DFT results

* 2H-WSe2 (P63/mmc) with V on 4.17% of the W sites (6.7×10²⁰ cm⁻³), bulk layered crystal, periodic array of neutral dopants, at the undoped r2SCAN+rVV10 lattice, no spin-orbit coupling: r²SCAN on r²SCAN+rVV10 geometries (remark: not checked against measurements) mean position above Ev of the V d level in the conduction band 1.76 eV, lower edge of the V d level in the conduction band relative to the VBM 1.32 eV, upper edge of the V d level in the conduction band relative to the VBM 2.22 eV, fractional occupation of the V d level in the conduction band 0.0 %, V weight (V d level in CB) 32 %